formula & case & theory & remark & result \\
\hline
amorphous ternary oxide containing indium and gallium in a mole ratio of 3 to 1 & In atom (bonded to 6 O at 2.16 to 2.28 Å), defect-free, melt-quenched sample 5 & r2SCAN meta-GGA & such values missed their lab check, which had only other elements; a learned potential made the glass & quadrupole coupling C_Q of ¹¹⁵In 93 MHz; field-gradient asymmetry η 0.83 \\
amorphous phase of In-Ga-Zn-O with 2:1:1 cation stoichiometry & In atom (bonded to 6 O at 2.11 to 2.29 Å), defect-free, melt-quenched sample 8 & HSE06 on r2SCAN geometries & such values missed their lab check, which had only other elements; a learned potential made the glass & quadrupole coupling C_Q of ¹¹⁵In 254 MHz \\
amorphous phase of In-Ga-Zn-O with 10:1:1 cation stoichiometry & In atom (bonded to 5 O; 2.84 Å from the defect) at interstitial H (charge +1; as a hydroxyl; nearest metals Zn at 2.5 Å, In at 2.7 Å, In at 2.8 Å, In at 2.8 Å and In at 3.4 Å) & LAK on r2SCAN geometries & such values missed their lab check, which had only other elements; a learned potential made the glass & quadrupole coupling C_Q of ¹¹⁵In -331 MHz \\
amorphous phase of In-Ga-Zn-O with 3:2:1 cation stoichiometry & In atom (bonded to 5 O at 2.10 to 2.25 Å), defect-free, melt-quenched sample 7 & r2SCAN meta-GGA & such values missed their lab check, which had only other elements; a learned potential made the glass & quadrupole coupling C_Q of ¹¹⁵In 246 MHz; field-gradient asymmetry η 0.51 \\